First-principles data

the product complex of the gas-phase ligand exchange Hf(CH3)Cl3 + Al(CH3)3 → Hf(CH3)2Cl2 + Al(CH3)2Cl (singlet) was studied in ωB97X-D3(BJ), where its r_Hf–Cl (bond cleaved in the reaction) equals 2.59 Å, its Hf-Cl Mayer bond order (bond broken by the reaction) equals 0.53, its r_Al–C (bond cleaved in the reaction) equals 4.42 Å, its Al-C Mayer bond order (bond broken by the reaction) equals 0.00, its Hf-C bond distance (bond that forms during the reaction) equals 2.18 Å and its Mayer bond index of the Hf-C bond that the reaction creates equals 1.12.